formula  symmetry  system  theory  remark  result
a free-standing (110) film of 6 cation layers cut from tetragonal (P42/nmc) ZrO2  -  indexed on a 3.6 × 3.6 × 5.2 Å cell, at -3% biaxial strain, bare  HSE06 on r2SCAN+rVV10 geometries  not checked against measurements  E_bulk(parent crystal, same strain) − E_bulk(monoclinic P21/c, unstrained) 173.6 meV per cation
O-doped (10-12)[1-210] symmetric tilt grain boundary in hcp Ru  -  interstitially segregated, 1.46 solute atoms per square nanometre  r2SCAN + Landauer transport  this method missed its lab check on pure metals' clean boundaries; may not be converged  solute-induced increase in specific grain boundary resistance 0.012 fΩ m²; specific resistance (resistance × area) 0.556 fΩ m²; electron reflection coefficient R (mean) 49.2 %; Landauer conductance divided by cross-sectional area 0.8854 ×10¹⁵ S/m²
AuTe2Cl  Cmcm  r2SCAN-optimized geometry with lattice parameters a < c < b  HSE06  without dispersion, so weakly bound layers or chains may lie too far apart; its Fermi surface is small, so slight doping could change this greatly  average Fermi velocity 5.34 ×10⁵ m/s
Si0.5Ge0.5(100)-(2×1), with one H on each dimer atom  -  HfCl4 adsorbed, 1.22 nm² cell, gas at 10 Pa  transition-state theory on optB88-vdW//r2SCAN+rVV10  not checked against measurements; one random arrangement of the alloy  common logarithm of the fraction of sites occupied by the intact molecule at equilibrium at 250 °C, disregarding reactions -7.3
AlF3* → AlF2* + F* on Rh(211)  -  -  harmonic transition-state theory on optB88-vdW//rev-vdW-DF2  the same calculation in rev-vdW-DF2 missed its lab check on barriers  log10 of the forward rate constant in s⁻¹ at 200 °C 5.1; log10 of the forward rate constant in s⁻¹ at 300 °C 6.5; log10 of the forward rate constant in s⁻¹ at 400 °C 7.5; log10 of the reverse rate constant in s⁻¹ at 300 °C, per site at unit coverages 11.0; log10 γ at 300 °C, γ = reaction probability per gas-surface collision 0.0
substrate-free HfO2 film with a thickness of 2 cation layers, cut parallel to the (001) plane of the polar Pca21 crystal  -  polar axis ∥ c, H2O adsorbed on both sides (2 per side per 26 Å² cell), the positive side losing 1 H⁺ per cell to the negative side  r2SCAN+rVV10  not checked against measurements; rough, as the bare film leaves this phase  reaction energy per cell of the bare film taking up H2O (negative when exothermic) -6.170 eV
Ge4Se3S  P-1  C on Se's site, an ordered alloy, on the 2i site with 3 Ge neighbours at a mean 2.57 Å  DD-RSH-CAM  may be too deep  trap level Et − Ev (2−/−) 0.47 eV; trap depth Ec − Et (2−/−) 0.96 eV
non-crystalline In–Ga–Zn oxide with [In]:[Ga]:[Zn] = 1:2:1  -  O atom (bonded to 2 In and 1 Ga; to 2 In and 2 Ga without the defect; 2.67 Å from the defect) at interstitial H (charge -1; as H on metal; nearest metals Ga at 1.6 Å, Zn at 2.1 Å, Ga at 2.7 Å, Ga at 3.1 Å and Ga at 3.2 Å)  r2SCAN  not checked against measurements; a learned potential made the glass; usually not the lowest form at this charge; includes a lasting rearrangement of the glass; without the cell's charged background, about 0.2 eV higher per unit of positive charge; with the core hole its sign may differ  O 1s binding energy shift in the initial-state approximation, relative to the O mean in the pristine film -0.09 eV; change in the atom's initial-state O 1s binding energy on introducing the defect -0.28 eV